SiO2(101) (α-cristobalite, single SiOH: 4.9 nm⁻²), O atom (in C5H14InO; bonded to H, C and In; accepting an H bond from O, donating an H bond to O) of reacted InMe2(OiPr) (turned into C5H14InO (with H from the slab, on O)), surface coverage 0.61 nm⁻² by r2SCAN+rVV10 (remark: other products may be lower) -> d(O–H) 0.99 Å, d(O–C) 1.46 Å, d(O–In) 2.35 Å, d(H···A) of the H-bond accepted from O 1.88 Å, hydrogen-bond distance from the donated H to the O acceptor 1.78 Å, height h above the top non-H atom of the adsorbate-free slab 1.4 Å